Computed values

According to RPBE//rev-vdW-DF2, the reaction cyclo[CCHCHCHCHCH]* + O* → cyclo[CCCHCHCHCH]* + OH* on Mo(321) (remark: not checked against measurements) has a reaction energy (each species adsorbed separately) of 0.07 eV.
At the RPBE//rev-vdW-DF2 level, SiI4* → SiI3* + I* on Si-terminated tetragonal MoSi2(112) with 7.3 preadsorbed Si atoms/nm² (1.24 nm² cell) (remark: not checked against measurements; the surface itself rearranges; the layer rearranges into a lower form than its reference; the search may have missed a lower arrangement of the layer) shows a reaction energy (each species adsorbed separately) of -1.16 eV.
According to RPBE//rev-vdW-DF2, on Rh(211), the step Rh(cyclo-CCHCHCHCH)(a) → Rh(a) + cyclo-CCHCHCHCH(a) (remark: this method puts whole depositions too far uphill) has a reaction energy (each species adsorbed separately) of 0.33 eV.
According to rev-vdW-DF2//r2SCAN+rVV10, the reaction Si2Cl6 → Si(SiCl3)Cl2* + Cl* on bare Cu(111) slab (0.88 nm² cell) (remark: not checked against measurements) has a reaction energy (from the separated reactants to the adsorbed products, with the surface annealed) of -1.45 eV.